First-principles data

cubic Fe6PtPd (space group #225), +1.5% uniaxial strain along [001] / WC / net moment: 2.08 μB per atom
orthorhombic CaCePd2As2 (space group #51), -2.4% uniaxial strain along [001], other dimensions held / r2SCAN / net moment: 0.11 μB per atom
Ce2Ir3PdSi4 (space group P-4m2), at 7.5 GPa / r2SCAN / net moment: 0.13 μB per atom
CdCoAl4O8 (space group F-43m), on the lattice of CoCuAl4O8 / HSE06 / net moment: 0.21 μB per atom
trigonal V2Sn3S6Se4 (space group #156), +1% uniaxial strain along [11-20] / r²SCAN+D3(BJ) / net moment: 0.14 μB per atom
rhombohedral Zr2IrCo (space group #166), on the lattice of Ti2IrCo / r2SCAN / net moment: 0.00 μB per atom
trigonal MnZnS2 (space group #156), spins alternating (0001) planes / LDA / net moment: 0.00 μB per atom
MnN (space group I4/mmm) / LDA / net moment: 0.00 μB per atom
tetragonal LuMoO4 (space group #141) / PBEsol+U / net moment: 0.16 μB per atom
monoclinic Pt5Ni7 (space group #8) / PBEsol / net moment: 0.47 μB per atom
tetragonal Mn2Fe3Ni5 (space group #123) / AM05 / net moment: 1.30 μB per atom
Cr4Al11 (space group P-1), +3.6% uniaxial strain along [100] / r2SCAN / net moment: 0.34 μB per atom
monoclinic ordered GdTa0.5Nb0.5O4 (space group #3) / PBEsol / net moment: 1.17 μB per atom
VTi4S6Se4 (space group P3m1), on the lattice of VSn4S6Se4 / HISS / net moment: 0.07 μB per atom
hexagonal NbCo2 (space group #194), -4.5% biaxial strain in the (10-10) plane / HSE06 (remark: doubtful: the cell isn't fully relaxed) / net moment: 1.50 μB per atom
cubic ordered NbVRuAl0.75Ga0.25 (space group #215) / PBEsol / net moment: 0.70 μB per atom
rhombohedral Fe2Co2Al (space group #166) / PBEsol+SOC / net moment: 1.48 μB per atom
monoclinic C12H24MnN6O2S4 (space group #14), at 4 GPa / HSE06+D3(BJ) / net moment: 0.10 μB per atom
WRhCoCu (space group F-43m) / WC (remark: doubtful) / net moment: 0.18 μB per atom
rhombohedral Mg2In3MnS8 (space group #166), at 1.5 GPa / HLE17 / net moment: 0.29 μB per atom
monoclinic MoAu4 (space group #12), +1% biaxial strain in the (010) plane / PBEsol / net moment: 0.00 μB per atom
Co4AgAl5 (space group P4/mmm) / rev-vdW-DF2 / net moment: 0.00 μB per atom
MnSn6 (space group Cmcm), at 4 GPa / PBEsol / net moment: 0.41 μB per atom
rhombohedral CsMnF6 (space group #166), on the lattice of CsReF6 / PBEsol / net moment: 0.25 μB per atom